Simulation summary

At the RPBE level, grain-boundary diffusion of H along the (11-22)[1-100] symmetric tilt boundary of hcp Ru (remark: the same calculation in r2SCAN missed its lab check) shows a segregation energy relative to the most stable site in bulk Ru (negative = favourable) of -0.10 eV.